Computed values

DFT-PBEsol predicts that ordered Cd0.5Mg0.5Te (P3m1) has a CBM effective mass of 0.11 m₀.